We ran r²SCAN+rVV10 on a bilayer of SnSSe (Se-Sn-S from the bottom) on ZrS2 in AbC BaC stacking (sites lettered from the bottom, anions in capitals, strained to a common lattice) (remark: not checked against measurements) and found that its VB edge position at Γ relative to E$_{vac}$ on the upper side is -6.581 eV, its VBM weight on layer 1 from the bottom is 0.00 %, its VBM weight on layer 2 from the bottom is 100 %, its M-point conduction-band minimum (CBM) measured from the upper-surface vacuum level is -5.581 eV, its layer-projected weight of the conduction band minimum (CBM) on layer 1 from the bottom is 85 % and its layer-projected weight of the conduction band minimum (CBM) on layer 2 from the bottom is 15 %.
We ran LDA on a bilayer of GaSe-type GaInS2 (S-Ga-In-S from the bottom) on SnSe2 in AbC AbbA stacking (stacking notation starts at the bottom, capitals mark anions, common in-plane lattice imposed on the layers) (remark: not checked against measurements) and found that its E$_{VBM}$ − E$_{vac}$ (top side) is -6.253 eV and its CB edge position vs. top vacuum level is -5.629 eV.
When single layer PbSnSe$_{2}$ of SnS type (upper: Sn and Se, lower: Pb and Se) (relaxed from a polar initial structure) is calculated with r²SCAN+rVV10 (remark: not checked against measurements), the minus the ionisation energy measured to the vacuum above, at 0.83 of the way from Γ to X is -4.758 eV and the CBM at 0.84 of Γ→Y vs. vacuum (top surface) is -3.398 eV.
When a single layer of SnS-type PbGeSSe with Ge and S in the upper sublayer and Pb and Se in the lower sublayer (relaxed from a polar initial structure) is calculated with r²SCAN+rVV10 (remark: not checked against measurements; another form is lower than the polar one), the minus the ionisation energy measured to the vacuum above, at 0.80 of the way from Γ to X is -5.533 eV and the Y-point conduction-band minimum (CBM) measured from the upper-surface vacuum level is -4.192 eV.